crystal	space group	theory	V/N [Å^3/atom]
TaMo	Cmmm	DFT (r2SCAN)	16.7
Li2PdGa	F-43m	DFT (r2SCAN)	13.8
B2SO6	I-42d	DFT (r2SCAN)	9.8
Ta3Ru4Rh2B6	P1	DFT (r2SCAN)	11.2
CsLaZr2O6	Pmc21	DFT (PBEsol)	14.3
KZn2O(BO3)	R3	DFT (r2SCAN)	14.2
LiMgIn	Pnma	DFT (r2SCAN)	20.6
Pd2CuH2	I4/mmm	DFT (r2SCAN)	9.3